Calculated properties

Q: What does PBEsol give for randomly placed Cu atoms on Ru sites in RuAl in Pm-3m (11.8 per 100 lattice sites, or 24% of the Ru sites)?
A: The typical nearest-neighbour Cu–Cu separation is 3.07 Å, the typical dNN(Cu→Ru) is 2.87 Å, the typical dNN(Cu→Al) is 2.57 Å, the typical nearest-neighbour Ru–Ru separation is 2.97 Å, the typical dNN(Ru→Al) is 2.52 Å and the typical nearest-neighbour Al–Al separation is 2.88 Å.